Calculated properties

When subsurface interstitial H in stepped Rh(211) (H in its lowest-energy position at 2.15–4.3 Å depth, 1.4 atoms nm⁻²) is calculated with r²SCAN+rVV10 on rescaled rev-vdW-DF2 geometries (remark: the same calculation in rev-vdW-DF2 missed its lab check on pure metals; the slab may have a lower magnetic state), the ΔE relative to on-surface H is 0.98 eV.
When subsurface hydrogen occupying an interstitial position in Cu(100) (H adlayer at 15.4 at./nm² (9 at./cell), most weakly held atom buried at its energetically preferred site 2.15–4.3 Å down, rest of the layer still on the surface) is calculated with BEEF-vdW on rescaled rev-vdW-DF2 geometries (remark: the same calculation in rev-vdW-DF2 missed its lab check on pure metals; metastable, as a structure with another adatom moved lies lower), the ΔE relative to on-surface H is 0.27 eV.